Task: estimate the BEEF-vdW result for the (100) facet of Mg-Y-Au compound Mg2YAu [Cmcm, no. 63] (10.9 Å film).
Answer: electronic density of states near the Fermi level (within about 0.2 eV) 0.722 states/eV per atom

Task: estimate the rMS-RPBEl result for the (110) facet of B2 FeSi (5.8 Å film).
Answer: electronic density of states near the Fermi level (within about 0.2 eV) 0.601 states/eV per atom

Task: estimate the DFT (PBEsol) result for the Mn-Fe compound MnFe4 [R-3m, no. 166].
Answer: electronic density of states near the Fermi level (within about 0.2 eV) 1.082 states/eV per atom, spin polarisation in the vicinity of the Fermi level 47.85 % and maximum local spin moment 2.059 μB

Task: estimate the r2SCAN meta-GGA result for the (101) facet of Ta-Nb-Ir compound Ta4NbIr5 [P4/mmm, no. 123] (11.3 Å film).
Answer: electronic density of states near the Fermi level (within about 0.2 eV) 0.702 states/eV per atom